Computed values

According to LDA, La2Ni3MnPb4 in P-4m2 (remark: not the ground state; doubtful) has a spin polarisation near the Fermi level of -3.01 %.